Simulation summary

- β-Si3N4, B substituting for Si, charge state 0, 1 unpaired electron, defect density 1e20 cm⁻³, isotropic average: r2SCAN + T-matrix and Boltzmann transport (remark: this method missed its lab check; leaves out scattering by the defect's spin or reorientation; this method makes the pure crystal's conductivity far too high) additional thermal resistivity at 300 K 1.8 m K/kW